C14 Laves phase BaMg<sub>2</sub>, substitutional La on the Ba site (La<sub>Ba</sub>), substitution level 1/12
functional: mBEEF
remark: doubtful: it includes the strain energy of another functional's geometry
substitution energy E<sub>sub</sub>: 0.13 eV